Computed values

## (11-20) ordered W0.5Mo0.5AlN2 surface (P3m1, No. 156), t_film = 6.0 Å
HISS results
CBM depth below vacuum: 3.23 eV

## PbF3 (Fm-3m), (001) surface, 18.0 Å film
DFT (PBEsol) results
CBM depth below vacuum: 6.41 eV

## CaSnTeO6 (P312), (11-20) surface, 7.9 Å film
HSE06 hybrid DFT results
CBM depth below vacuum: 4.83 eV

## GaAlSeS (P-3m1), sheet, 4 layers
r2SCAN+D3(BJ) results
CBM depth below vacuum: 4.44 eV